DFT results

When gaseous VH4 (name: vanadium tetrahydride) is calculated with ωB97X-D3(BJ), the V–H distance (center to ligand) is 1.630 Å, the minimum H-V-H angle is 101 deg and the widest angle at vanadium between two V–H bonds is 114 deg.